PET-OMAD-S (machine-learned potential) gives CHf3N3Ti (P4mm, No. 99) a V/N of 11 Å³/atom. HSE06 hybrid DFT gives MgS2Zn (R3m, No. 160) (lattice parameters set to MgZnSe2 values) a calculated min. direct gap of 2.981 eV. r2SCAN meta-GGA gives GaHfMo (Imma, No. 74) a mass density of 11.05 g/cm³, an average nearest-neighbour interatomic distance of 2.770 angstrom, a lattice constant a of 5.242 angstrom, a lattice constant b of 5.269 angstrom, a c lattice constant of 7.490 angstrom and an average distance from the Mo site to its 6 nearest neighbors of 2.632 angstrom. DFT (PBEsol) predicts that CePd2Sb2Zr (C2/m, No. 12) (-1.5% uniaxial strain parallel to [11-20]) has a magnetic moment per atom of 0.0 Bohr magnetons per atom. r²SCAN+D3(BJ) gives S2Se4Sn3 (Cm, No. 8) (+0.5% (001) biaxial strain) a V/N of 25 Å³/atom. r²SCAN+D3(BJ) predicts that zinc gallium telluride (R-3m, No. 166) has a lowest ω_opt(Γ) (< 0 if imaginary) of 18.64 1/cm. PET-OMat-S (machine-learned potential) predicts that AlInN2 (R3m, No. 160) (-0.8% (10-10) biaxial strain) has a strain energy of 1.647 meV/atom and an average in-plane stress (σ_xx + σ_yy)/2 (tensile > 0) of -2.499 GPa. HSE06+D3(BJ) predicts that Nb2S8SnTi (P-1, No. 2) (-1.5% uniaxial strain parallel to [001]) has a calculated band gap of 0.0 eV.